Simulation summary

Formula & Case & Method & Remark & Segregation energy E$_{seg}$ with respect to the middle of the film (negative values favor segregation) [eV per Si] \\
\hline
freestanding ZrO$_2$ membrane with (001) faces and 6 cation layers, derived from the antipolar orthorhombic Pbca polymorph & hkl with respect to a = 10.1 Å, b = 5.3 Å, c = 5.1 Å, bare surfaces, 1 Si on Zr sites per 53 Å² supercell, dopants in the first cation layer & r²SCAN on r²SCAN+rVV10 geometries & the same calculation in r2SCAN+rVV10 missed its lab check & -2.333 \\